With DFT (PBEsol), we obtain for Cs2Li2SeTe (space group #99) (remark: without LO-TO splitting) a highest optical phonon frequency at Γ of 330 cm⁻¹.

Calculations on Sr3Sc2O5Te (space group #123) with M11-L (remark: doubtful) yield a directional harmonic mean hole mass ⟨1/mh*⟩⁻¹ of 0.878 m₀.

With WC, we obtain for Zr2CSb (space group #166) a near-Fermi-level density of states (DOS, window half-width ≈ 0.2 eV) of 0.585 states/eV per atom and a mean carrier speed at the Fermi energy of 4.868 10⁵ m/s.

Calculations on SrCa5O6 (space group #12) with DFT (PBEsol) yield an ε(0) of 17.4.

With optB88-vdW, we obtain for Mn2RuGa3 (space group #123) a near-Fermi-level density of states (DOS, window half-width ≈ 0.4 eV) of 0.770 states/eV per atom, a spin polarization near EF of -26.59 % and a highest spin magnetic moment among all atomic sites of 2.764 μ_B.

Calculations on Ga5P4Sb (space group #44) (+0.5% equibiaxial strain in (100)) with GFN1-xTB (tight binding) (remark: without LO-TO splitting) yield a highest optical phonon frequency at Γ of 332 cm⁻¹.

With r2SCAN meta-GGA, we obtain for Lu2SiSe (space group #166) (remark: doubtful) a ρ × λ parallel to the c axis of 62.70 10⁻¹⁶ Ω m².

With DFT (PBEsol), we obtain for Ti2NbSn (space group #40) (in the unit cell of Ti2VSn) (remark: doubtful) an electron-phonon resistivity at 300 K of 128.5 μΩ·cm.

Calculations on TaMoRu3Ir3 (space group P-6m2) with OFR2 yield an atomic volume of 14.3 Å³ per atom.

With DFT (PBEsol), we obtain for BeMg3S4 (space group #8) a directional harmonic mean hole mass ⟨1/mh*⟩⁻¹ of 0.669 m₀, a GH of 23.17 GPa, an isotropic Young's modulus in the Voigt–Reuss–Hill (VRH) scheme of 62.06 GPa, a Γ-point frequency of the computational cell's topmost phonon branch of 533.1 cm⁻¹, a Poisson's ratio from the Hill-averaged bulk and shear moduli of 0.339 and an isotropic aggregate VP of 6.644 km s⁻¹.

With DFT (PBEsol), we obtain for CaPbCdO2Br2 (space group #8) a formation energy of -1.65 eV per atom.

Calculations on HfZrAsN (space group #160) with r2SCAN+SOC yield an atomic volume of 15.6 Å³ per atom.

Calculations on Al5As2Sb3 (space group #119) (+1% equibiaxial strain in (001)) with PET-OMAD-S+D3(BJ) (machine-learned potential) yield a κl,avg (300 K) of 25.05 W/mK, a κ_lat ⊥ c at 300 K of 28.55 W/mK and an average κL at 300 K (isotopically pure) of 25.36 W/mK.

With r2SCANh, we obtain for Ac2NOBr (space group I-4m2) a calculated bandgap of 1.84 eV.

Calculations on AlGaP2O8 (space group #8) with r2SCAN meta-GGA yield a frequency of the lowest Γ-point optical mode (negative values denote imaginary frequencies) of -233.4 cm⁻¹, a relative permittivity εr (electronic contribution, averaged over directions) of 2.867 and an isotropically averaged refractive index n(λ → ∞) of 1.693.

With HSE06 hybrid DFT, we obtain for MgLaSn2 (space group #123) a formation energy of -0.60 eV per atom.

With PET-OMAD-S (machine-learned potential), we obtain for L12 TiRh3 (uniaxially strained by +1.5% along [001]) (remark: without LO-TO splitting) a highest optical phonon frequency at Γ of 221 cm⁻¹.

With HSE06+BSE, we obtain for HfO2 (space group #12) (in the unit cell of TiO2) a lowest direct exciton binding energy of 0.694 eV and an index of refraction at 589 nm (excitons included) of 2.058. Measurements on unstrained HfO2 (phase not stated) find a refractive index of 1.95 (infrared).

Calculations on MgZrN2 (space group #166) (-3% equibiaxial strain in (0001)) with PBEsol0 yield a calculated Eg^dir of 3.483 eV.

With HISS, we obtain for Heusler ScCu2Ga a near-Fermi-level density of states (DOS, window half-width ≈ 0.2 eV) of 0.235 states/eV per atom and a mean carrier speed at the Fermi energy of 8.126 10⁵ m/s.

With r2SCAN meta-GGA, we obtain for Ga3N2As (space group #156) (under biaxial strain of +2% in the (10-10) plane, other dimensions fixed) an average distance from each atom to its closest neighbor of 2.068 Å, a shortest As–neighbor distance in the first coordination shell of 2.321 Å and a d_max from As to its first coordination shell of 2.537 Å.

Calculations on Ga2NP (space group P-4m2) with SevenNet-l3i5+D3(BJ) (machine-learned potential) yield an atomic volume of 15.3 Å³ per atom.

With DFT-LDA, we obtain for Al4PN3 (space group #221) a CBM effective mass of 0.26 m₀.

Calculations on Hg2STe (space group #156) with optB88-vdW (remark: without LO-TO splitting) yield a highest optical phonon frequency at Γ of 243 cm⁻¹.

With HSE06 hybrid DFT, we obtain for InCrO2 (space group #166) (+0.5% equibiaxial strain in (11-20)) a frequency of the lowest Γ-point optical mode (negative values denote imaginary frequencies) of 69.84 cm⁻¹.

Calculations on MgCd2Zn2Se5 (space group #44) with r2SCAN meta-GGA yield a directional harmonic mean hole mass ⟨1/mh*⟩⁻¹ of 0.372 m₀, a GH of 20.03 GPa, an isotropic Young's modulus in the Voigt–Reuss–Hill (VRH) scheme of 53.69 GPa, a Poisson's ratio from the Hill-averaged bulk and shear moduli of 0.340 and an isotropic aggregate VP of 4.070 km s⁻¹.

Calculations on BiAsOS2 (space group Ima2) with rev-vdW-DF2 yield a calculated bandgap of 0.60 eV.

With DFT (PBEsol), we obtain for Mg2SeTe (space group #123) a formation energy of -0.99 eV per atom.

With HSE06+D3(BJ), we obtain for TiPt2S3Se3 (space group #8) (-1.5% equibiaxial strain in (001)) a calculated Eg^dir of 1.214 eV.

Calculations on CsLuS2O8 (space group #164) with r2SCAN meta-GGA yield an atomic volume of 18.1 Å³ per atom.

With HSE06 hybrid DFT, we obtain for CuAl2S3Br (space group Cm) a calculated bandgap of 3.08 eV.

With DFT-LDA, we obtain for 2H-WS2 (space group #194) (+3.38% [11-20]/[0001] shear strain) a frequency of the lowest Γ-point optical mode (negative values denote imaginary frequencies) of 24.86 cm⁻¹.